DFT results

## CrMnIrSi (space group F-43m)
SevenNet-0 (machine-learned potential) results
shear modulus (Hill average): 52.63 GPa
Young's modulus (Hill average): 147.4 GPa
elastic constant C11: 298.3 GPa
elastic constant C12: 220.2 GPa
elastic constant C44: 64.25 GPa
Poisson's ratio (Hill average): 0.400

## CdInAsS (space group R3m, rhombohedral)
hybrid DFT (HSE06) results
lattice constant a: 4.254 Å
lattice constant c: 20.75 Å
density: 5.120 g/cm³
mean distance to the nearest neighbour: 2.572 Å
shortest distance between two atoms: 2.538 Å